Calculated properties

1. clean θ-TaN(0001) slab terminated in Ta, ordered monolayer of the phosphonic acid C12H27O3P (R-PO(OH)2 → RPO3H* + ½ H2, R = dodecyl), 4.48 molecules per nm², 1 per cell: BEEF-vdW on rev-vdW-DF2 geometries (remark: this kind of calculation missed its lab check; such changes were mostly too negative) change in work function on coating -3.14 eV
2. gold dialuminide (Fm$\bar{3}$m), vacancy-mediated migration of osmium, on Al's site, paired with a vacancy of Al: r²SCAN Bader charge of Os (at the transition state) -2.38 e, magnetic moment of Os (at the transition state) 0 μB, relaxation volume (at the transition state) -7.0 Å³, shortest Os-Al distance (at the transition state) 2.41 Å, shortest Os-Au distance (at the transition state) 2.99 Å
3. gaseous AlCl3(PMe3), name: trichloro(trimethylphosphine)aluminium: CCSD(T)//ωB97X-D3(BJ) (remark: not checked against measurements; the ion is at best metastable; a dipole-bound anion wouldn't show in this basis) adiabatic electron affinity (the anion is in loosely held pieces) 0.07 eV
4. (2×1)-reconstructed Ge(100) with one H on every dimer atom after H→Br exchange of 0.8 per nm², reaction H(surface) + HBr(g) → Br(surface) + H2(g), 1.28 nm² cell: rev-vdW-DF2//r2SCAN+rVV10 (remark: r2SCAN+rVV10 missed its lab check on metals) mean reaction energy (from zero up to this coverage) -0.92 eV
5. cluster of 3 Sn atoms on pristine, unpassivated wurtzite ZnO(10$\bar{1}$0), lowest form found, unreacted with the surface: r2SCAN+rVV10 (remark: this method missed its lab check; rests on an intact structure that is metastable against reacting with the surface) binding energy per atom against isolated adatoms (positive if bound) 0.81 eV, energy to detach one atom as an isolated adatom 1.38 eV
6. AlP (F-43m), in tension along [111], other stresses relaxed: RPBE true tensile stress (at 1% tensile strain) 1.43 GPa, true tensile stress (at 2.5% tensile strain) 3.54 GPa, true tensile stress (at 5% tensile strain) 6.87 GPa, true tensile stress (at 7.5% tensile strain) 9.86 GPa, true tensile stress (at 10% tensile strain) 12.4 GPa, true tensile stress (at 12.5% tensile strain) 14.2 GPa
7. diffusion of the interstitial H along the Σ5 (310)[001] symmetric tilt grain boundary in fluorite NiSi2: GGA-PBEsol (remark: not checked against measurements) segregation energy from the same defect in bulk NiSi2 (negative if bound) -1.05 eV
8. amorphous InGa$_3$Zn$_2$O$_8$ with an amorphous Al$_2$O$_3$ overlayer, O atom (bonded to 2 Ga at 1.84 to 1.93 Å and 1 In at 2.16 Å; 1.5 Å from the defect's centre; 6.6 Å into the amorphous InGa3Zn2O8 from the interface) at an O vacancy (charge +2; 6.5 Å into the amorphous InGa3Zn2O8 from the interface) in a stack: HSE06 ΔSCF (remark: atoms' shifts narrowly missed their lab check; one small model of the interface; includes a wider rearrangement of the stack; atoms move off their sites) core-level O 1s binding-energy shift (relative to the mean line inside the amorphous InGa3Zn2O8 without the defect) 1.09 eV
9. Sn at the coincidence interface of Mo(110) with N-terminated wurtzite AlN(000-1), one solute atom per 0.84 nm², matched at 6:5 surface cells, rotated by 19.5°, AlN strained by 1.4% and -0.6%: GGA-PBEsol (remark: the same calculation in r2SCAN missed its lab check; an idealized interface, with no sites tried inside the AlN; includes a transfer of charge that parted faces wouldn't have) Rice-Wang change in the work of separation per solute atom (negative if embrittling) (solute on the AlN fracture surface) -3.89 eV
10. Si(110) with a single hydrogen atom chemisorbed on each first-layer silicon atom, etch step (*Si)(*SiH)2SiH + F2(g) → (*Si)(*SiH)2SiF + HF(g) (F2 replacing H), 1.25 nm² cell: r2SCAN+rVV10 (remark: not checked against measurements) reaction energy (from the separated reactants to the separated products) -6.65 eV
11. O vacancy in amorphous In–Sn–O with a cation ratio In:Sn of 9:1: DD-PBE0 (remark: a learned potential made the glass; not checked against measurements; some of its traps are shallow in r2SCAN, and may ionise in a larger cell; leaves out sites that trap nothing; at some sites another trap is over 1 eV lower) standard deviation over sites of the transition level (+2/0) 0.49 eV, standard deviation over sites of the transition level (+2/0, after any downhill hop at each charge) 0.44 eV, standard deviation over sites of the transition level (+2/0, with both charges kept at one site) 0.45 eV
12. gas-phase DI of M = V(iPr)Cl$_3$, e⁻ + M → VCl$_3$ + iPr⁺ + 2 e⁻: CCSD(T)//ωB97X-D3(BJ) (remark: not checked against measurements; some of this molecule's thresholds have a large triples correction) thermochemical threshold energy at 0 K 9.32 eV